Calculated properties

crystal & space group & case & method & remark & shortest Fe–Si distance around Fe (×4) [Å] & spring constant along the Fe–Si axis for each of the 4 nearest Si atoms [eV/Å²] & Fe–Si distance (5th to 10th nearest Si atoms) [Å] & Fe–Si stretching force constant for the 5th to 10th nearest Si atoms [eV/Å²] \\
\hline
diamond cubic Si & Fd-3m & interstitial Fe, neutral, 2 unpaired electrons & GGA-PBEsol & from a small supercell, whose images affect the defect strongly & 2.39 & 3.1 & 2.71 & 0.7 \\